Within vdW-DF-C09, Cr2S3Se (P3m1, no. 156) is found to have a calculated widest DOS gap near the Fermi level EF of 0.210 eV and a calculated E_LUMO − E_HOMO of 0.210 eV.